Simulation summary

r2SCAN run on B1 Mo4 [Cmcm, No. 63] finished: average volume per atom = 13.5 Å³/atom
r2SCAN+rVV10 run on Mg5CBi2 [C2/m] finished: formation enthalpy = -0.15 eV atom⁻¹
r2SCAN run on In2WO6 [C2/c], no spin finished: average volume per atom = 12.4 Å³/atom
r2SCAN+DMFT at 600 K with a fixed double counting run on 2H-NbSe2 finished: relative DMFT spectral weight of the magnetic ions at the poorer gap edge (taken as 0 for no gap or a gap set by a wide band) = 0.00 %
r2SCAN+rVV10 run on P7 Pt3 [P2_1/c, No. 14] finished: ρ = 8.53 g/cm³, signed distance to the hull of all other phases (positive above) = 32 meV atom⁻¹, total DOS at the Fermi energy = 0.07 per eV per atom
r2SCAN+U run on Mo3ReO12 [P1] finished: average linear thermal expansion coefficient at room temperature from r2SCAN+U in the full quasi-harmonic approximation = 19.4 ppm/°C, r²SCAN+U fraction of the positive part of CTE(300 K) compensated by modes with γ_i < 0 = 3 %
r2SCAN run on Ca3 Co1 O4 [Pmmm, No. 47] finished: ρ = 3.99 g/cm³, signed distance to the hull of all other phases (positive above) = 45 meV atom⁻¹, atomisation energy per atom = 5.46 eV atom⁻¹
r2SCAN+rVV10 run on Au2 F6 O2 [P-31m, No. 162] finished: formation enthalpy = -0.72 eV atom⁻¹
r2SCAN run on Ge1 Ir2 O5 [Cc, No. 9] finished: average volume per atom = 10.6 Å³/atom
r2SCAN run on Na2 Sn1 Zn1(100) [Cmcm, No. 63] finished: vacuum work function = 2.58 eV
r2SCAN run on CrCoIrPdPtZn3 [P4mm] finished: average volume per atom = 13.3 Å³/atom
r2SCAN run on Be1 Mo1 N4 W1 Zn1 [R3m, No. 160] finished: formation enthalpy = -0.67 eV atom⁻¹
PBEsol run on Tl2SnS2 [Fddd] finished: ρ = 7.06 g/cm³, signed distance to the hull of all other phases (positive above) = 32 meV atom⁻¹, total DOS at the Fermi energy = 0.06 per eV per atom
r2SCAN run on Ba3 Fe1 N4 Ti1 [P2/c, No. 13] finished: calculated minimum direct energy gap = 0.86 eV
r2SCAN run on Ge1 O4 Ru1 [Cmmm, No. 65] finished: net magnetization = 0.00 Bohr magnetons per atom
r2SCAN run on Mn2 V1 [P-3m1, No. 164] finished: formation enthalpy = -0.14 eV atom⁻¹